HSE06 gives a nearest-neighbor Ga_Si–Zr_Si pair in quartz (silicon dioxide) (#154) (charge 0, spin 1/2, about C1 symmetry, nucleus: Ga with 4 O at 1.75 to 1.93 Å, part of the defect, 1.93 Å from the atom with the most spin) (remark: HSE06, which gave the structure, may spread the hole too far) a ⁶⁹Ga quadrupole coupling constant of 57.9 MHz, a η_EFG of 0.48, a net unpaired spin inside the atomic Voronoi polyhedron of -0.010 electrons, a site-projected net spin of s character (PAW sphere) of -0.004 electrons and a p-projected spin magnetization within the atom's PAW sphere of -0.010 electrons.
HSE06 gives Si on Al's site next to a vacancy of O in θ-Al2O3 (C2/m) (charge 0, spin 1/2, on the Al site with 4 O at a mean 1.77 Å and the O site with 3 Al at a mean 1.79 Å, about C1 symmetry, nucleus: O with 1 Si at 1.70 Å and 2 Al at 1.88 to 1.94 Å, 4.27 Å from the atom with the most spin) an isotropic part of the ¹⁷O hyperfine tensor of -45.6 MHz, a ¹⁷O anisotropic HFCC A_aniso (A∥ = A_iso + 2A_aniso) of -4.80 MHz, a net unpaired spin inside the atomic Voronoi polyhedron of 0.031 electrons, a site-projected net spin of s character (PAW sphere) of 0.005 electrons and a p-projected spin magnetization within the atom's PAW sphere of 0.018 electrons.
HSE06 on r2SCAN+rVV10 geometries predicts that layered hexagonal AlN co-doped with 16.7 cat% Li and 16.7 cat% Ta, held flat (cell and ions relaxed to zero stress, single Al32Li8Ta8N48 SQS cell) (remark: this method missed its lab check) has a calculated electronic band gap (counting any defect levels) of 1.9 eV.
LDA on PBEsol geometries predicts that a random distribution of Mn on the Mo sublattice of cubic molybdenum (#229) (12.0 for every 100 sites of the host lattice, starting from ferromagnetic order) (remark: from only two cells) has a Fermi-level DOS per atom of 0.81 states/(eV atom).
r2SCAN+rVV10 predicts that wurtzite AlN with Ca on 8.33% of the cation sites and Hf on 8.33% of the cation sites ((0001) film at +2% biaxial strain, one quasi-random Al40Ca4Hf4N48 cell, lowest unconstrained path found for polarization reversal in 48 formula units) (remark: not checked against measurements) has a ΔEsw (switching barrier) of 63.4 meV per formula unit.
r2SCAN+rVV10 predicts that a free-standing 6-cation-layer (01-11) slab of hexagonal P-3m1 La2O3 (2 Cl for each of 1 O removed from each face per 55 Å² cell, 2×1, Miller indices referred to a 3.9 × 3.9 × 6.1 Å cell) (remark: not checked against measurements) has a mean bond length of surface oxygen with 4 cation neighbours of 2.44 Å and an average Bader charge of 4-fold coordinated surface O of -1.37 e.
RPBE gives bulk diffusion of Hf in fcc Cu (remark: the same calculation in r2SCAN missed its lab check) an energy difference between substitutional Hf and the most stable state of Hf there of 0.00 eV and an energy difference between the substitutional Hf–vacancy pair on Cu sites and the most stable state of Hf there of 0.87 eV.
LDA on r2SCAN+rVV10 geometries predicts that (001)-oriented polar orthorhombic ZrO2 (space group Pca2_1) between short-circuited titanium-terminated TiN(111) electrodes (8 cation planes thick, rock-salt TiN strained to fit the film, abrupt single-domain model, polarization counted from cubic fluorite, with 1/2 F added for each outermost cation at its top interface, polarized away from the top interface) (remark: not checked against measurements; includes any change in the interface's reconstruction) has an energy change from the stoichiometric interface (relative to F2 at 0 K, uncorrected) of -4.83 eV per F added.
RPBE on r2SCAN geometries gives vacancy-assisted Sb migration in hexagonal Ti2AlN (titanium aluminum nitride) (#194) (Al-site substitutional–vacancy pair, vacancy also on the Al site) (remark: not checked against measurements) a binding energy of the solute–vacancy pair (positive values mean binding) of 0.40 eV.
binary-encounter-Bethe (BEB) theory on G0W0 levels//ωB97X-D3(BJ) gives gaseous HiPr-amd (name: N,N'-diisopropylacetamidine) (remark: not checked against measurements) an electron-impact TICS at 10 eV of 0.436 Å², an electron-impact TICS at 12 eV of 1.13 Å², an electron-impact TICS at 15 eV of 3.73 Å², an electron-impact TICS at 20 eV of 9.91 Å², an electron-impact TICS at 30 eV of 19.0 Å² and an electron-impact TICS at 50 eV of 26.4 Å².
r2SCAN+rVV10 predicts that a single Na adatom on monolayer MoTe2 has a nearest Te neighbor distance at the minimum-energy binding site of 3.06 Å, an adatom height at the lowest-energy site, relative to the outermost atom of the clean surface of 2.26 Å, a Bader charge in the most favourable adsorption site of 0.88 e and an unsigned Hirshfeld spin moment of the adatom in its ground-state adsorption site of 0.00 Bohr magnetons.
r2SCAN+rVV10//rev-vdW-DF2 predicts that (CH3)3CNH2* → CH3C(CH2)(CH3)NH2* + H* on Ru(0001) at a MeCp precoverage of 1.9 nm⁻² (simulation cell of 1.59 nm² in the surface plane) (remark: the same calculation in rev-vdW-DF2 missed its lab check on clean surfaces' barriers) has a forward barrier Ea,fwd, referenced to the adsorbed reactant of 0.70 eV.